SCAN gives a 2D form of HfPt2S6 [P-31m, #162] (number of layers: 1) an ionization energy of 6.48 eV. DFT (PBE) predicts that NiSi2 (111) [Fm-3m, #225] (slab thickness = 15.5 Å) (remark: doubtful: it includes the strain energy of another functional's geometry) has a surface energy of 1.02 J/m². DFT (PBEsol) predicts that L10 NiFe (110) (slab thickness = 14.0 Å) has a work function of 4.73 eV. DFT (PBE) gives WTiO4 (100) [Cmmm, #65] (slab thickness = 10.0 Å) a mean distance to the nearest neighbour of 1.919 Å, a distance between the film's outermost nuclei of 9.290 Å and a shortest distance between two atoms of 1.809 Å.